First-principles data

formula	system	functional	remark	result
gaseous SnF2Br2	name: dibromodifluorotin	G0W0@ωB97X-D3(BJ)//ωB97X-D3(BJ)	not checked against measurements	binding energy of occupied level 2, counted from the highest, with levels of like energy grouped 12.2 eV; binding energy of occupied level 3, counted from the highest, with levels of like energy grouped 13.3 eV; binding energy of occupied level 4, counted from the highest, with levels of like energy grouped 14.4 eV; binding energy of occupied level 5, counted from the highest, with levels of like energy grouped 14.9 eV; binding energy of occupied level 6, counted from the highest, with levels of like energy grouped 15.6 eV; binding energy of occupied level 7, counted from the highest, with levels of like energy grouped 16.0 eV
cubic rocksalt (B1) GaN with lithium and silicon substituting 4.17% and 8.33% of the cations, respectively	stress-free, one quasi-random Ga42Si4Li2N48 cell	LDA	not checked against measurements	lattice parameter a 4.164 Å